Task: estimate the LAK on r2SCAN geometries result for an O atom (bonded to 3 Ga; 2.77 Å from the defect) at interstitial H (charge -1; as H on metal; nearest metals Ga at 1.8 Å, In at 1.9 Å, Ga at 3.1 Å, Ga at 3.3 Å and Ga at 3.3 Å) in a-InGaZnO (In:Ga:Zn = 1:3:2) (remark: such values missed their lab check; a learned potential made the glass; usually not the lowest form at this charge; includes a lasting rearrangement of the glass).
Answer: quadrupole coupling C_Q of ¹⁷O 5.98 MHz

Task: estimate the CCSD(T)//ωB97X-D3(BJ) result for the gas-phase dissociation AlCl3(py) → AlCl2(py) + Cl (py: pyridine) (remark: not checked against measurements).
Answer: bond dissociation energy at 0 K 5.36 eV

Q: What does HSE06 give for a Ru substitutional on Sb in rhombohedral Sb2Te3 (using elemental reference phases for the atomic chemical potentials) (remark: an unsure finite-size correction; a hybrid suits this metal reservoir poorly; not checked against measurements)?
A: The formation energy with Fermi level at valence band top (charge -1) is -0.02 eV.

Q: What does r2SCAN + T-matrix and Boltzmann transport give for a Si interstitial defect in cubic BAs in No. 216 (1e20 neutral defects per cm³ at 300 K, in the relaxation time approximation) (remark: this method missed its lab check; its structure depends on the supercell's size)?
A: The phonon frequency (below which 50% of the heat is carried) is 3.9 THz and the phonon mean free path (below which 50% of the heat is carried) is 110 nm.

Task: estimate the TASK on r2SCAN+rVV10 geometries result for an MFM capacitor at V = 0 (film: Pca21 Hf0.5Zr0.5O2 (001), both electrodes: TaN (111) with Ta termination) (8 cation planes thick, ordered alloy, rock-salt TaN strained to fit the film, abrupt single-domain model, polarization counted from cubic fluorite, with 1 O removed for each outermost cation at its top interface, polarized away from the top interface) (remark: not checked against measurements).
Answer: out-of-plane electric field in the film (negative if it opposes the polarization) 1.9 MV/cm

Q: What does RPBE ΔSCF on r2SCAN+rVV10 geometries give for an N atom (bonded to 2 C and Ta, and to Mo of the surface; one of 2 alike) of intact adsorbed Ta(NtBu)(NEt2)3 on bare Mo(110) (coverage 0.65 per nm²) (remark: its lab check passed, but had no case like this)?
A: The core-level N 1s binding energy (from the Fermi level, calibrated to one measured line) is 398.25 eV.

Task: estimate the DD-PBE0 on HSE06 geometries result for a N–Cl defect pair (N(O)–Cl(O)) in monoclinic ZrO2 in No. 14 (charge +3, spin 1/2, on the O site with 3 Zr at a mean 2.09 Å and the O site with 3 Zr at a mean 2.09 Å, about C1 symmetry, nucleus: O with 3 Zr at 2.07 to 2.14 Å, 2.7 Å from the atom with the most spin).
Answer: isotropic ¹⁷O hyperfine coupling a -9.01 MHz, axial ¹⁷O hyperfine coupling b (A∥ = a + 2b) -5.06 MHz, quadrupole coupling eQVzz/h of ¹⁷O -0.98 MHz and net spin on the atom (in its Voronoi cell) 0.029 electrons

Task: estimate the r2SCAN result for one H atom captured in an O vacancy in a-InGaSnO_x (In:Ga:Sn = 4:1:1) (defect charge 0, H bridging Sn and In at 1.82 and 1.95 Å respectively, H to nearest O 2.75 Å) (remark: a learned potential made the glass).
Answer: Bader charge of H -0.47 e

Task: estimate the r2SCAN result for Zn at the Σ5 (310)[001] symmetric tilt grain boundary in fcc Ir (one solute atom per 0.94 nm²) (remark: only its sign was checked against measurements).
Answer: Rice-Wang change in the work of separation per solute atom (negative if embrittling) (solute left where the cleavage finds it) -0.42 eV and change in the work of separation per area (solute left where the cleavage finds it) -0.07 J/m²

Q: What does HSE06 on r2SCAN+rVV10 geometries give for a rhombohedrally stacked H-WTe2 bilayer (AbA/BcB from bottom to top) (stacking notation starts at the bottom, capitals mark anions) (remark: not checked against measurements)?
A: The valence band maximum relative to the vacuum above (at K) is -4.995 eV, the share of the valence band maximum on layer 1 from the bottom is 1 %, the share of the valence band maximum on layer 2 from the bottom is 99 %, the conduction band minimum relative to the vacuum above (at K) is -3.576 eV, the share of the conduction band minimum on layer 1 from the bottom is 100 % and the share of the conduction band minimum on layer 2 from the bottom is 0.00 %.

Task: estimate the DD-PBE0 on HSE06 geometries result for a vanadium substitutional on Si in beta-Si3N4 (charge 0, spin 1/2, about Cs symmetry, nucleus: Si with 4 N at 1.72 to 1.74 Å, 3.05 Å from the atom with the most spin, mean of 2 alike) (remark: the isotropic part lacks core polarization).
Answer: isotropic ²⁹Si hyperfine coupling a -20.0 MHz and axial ²⁹Si hyperfine coupling b (A∥ = a + 2b) -1.18 MHz

Q: What does r2SCAN+rVV10 give for the reaction Te-O + NH3 → Te-NH2 + H-O of one molecule with one Te-O bond in amorphous TeO2 (at one 1.95 Å bond picked for a low transition state, with the attacked Te bonded to 4 O, and the leaving O to 2 Te at an angle of 134° to the bond, in the product) (remark: a learned potential made the glass; other bonds change too)?
A: The distance from the attacked Te to the leaving O is 2.48 Å, the distance from the attacked Te to the molecule's N is 2.00 Å, the distance from the molecule's N to the transferred H is 3.01 Å and the distance from the leaving O to the transferred H is 0.99 Å.

Q: What does collision theory for hard spheres 5 Å across give for the formation of Al(GeH2CH3)(CH3)Cl from Al(CH3)2Cl and GeH2 via gas-phase insertion (remark: not checked against measurements; no saddle was found, and the real rate may be far lower; may be far slower at low pressure)?
A: The log10 of an upper bound on the rate constant in cm³ molecule⁻¹ s⁻¹ (100 °C, high-pressure limit) is -9.5, the log10 of an upper bound on the rate constant in cm³ molecule⁻¹ s⁻¹ (200 °C, high-pressure limit) is -9.4, the log10 of an upper bound on the rate constant in cm³ molecule⁻¹ s⁻¹ (300 °C, high-pressure limit) is -9.4 and the log10 of an upper bound on the rate constant in cm³ molecule⁻¹ s⁻¹ (400 °C, high-pressure limit) is -9.3.

Q: What does r2SCAN + T-matrix and Boltzmann transport give for a K substitutional on C in 4H-SiC (4H polytype, hexagonal C site, charge state +1, 2 unpaired electrons, free-carrier scattering neglected, defect concentration 1×10²⁰ cm⁻³, T = 300 K, RTA) (remark: this method missed its lab check on dopants that give free carriers; the defect's scattering is probably a little low; leaves out scattering by the defect's spin or reorientation)?
A: The phonon frequency (below which 50% of the heat is carried) is 2.5 THz and the phonon mean free path (below which 50% of the heat is carried) is 1700 nm.

Q: What does rev-vdW-DF2 give for the reaction Hf(CH3O)(MeCp)2(CH3)(NH2)* + H* → Hf(CH3O)(MeCp)2(NH2)* + CH4* on Hf/N-terminated HfN(100) (remark: a lower path, on which other bonds change too, may exist; further bonds break past the saddle)?
A: The Hf-C distance in the transition state (breaking bond) is 2.60 Å, the C-H distance in the transition state (forming bond) is 1.38 Å, the magnitude of the transition state's imaginary frequency (rigid slab) is 1088 cm-1, the net Bader charge on the adsorbate in the transition state is -1.13 e and the zero-point correction to the forward barrier is 0.00 eV.

Q: What does DD-RSH-CAM give for H on P's site in Ga3AlP4 in P-43m (an ordered alloy) (remark: a charge may not be stable)?
A: The transition level above valence band (0/-1) is 1.86 eV, the transition level below conduction band (0/-1) is 0.51 eV, the transition level above valence band (-1/-2) is 1.91 eV and the transition level below conduction band (-1/-2) is 0.46 eV.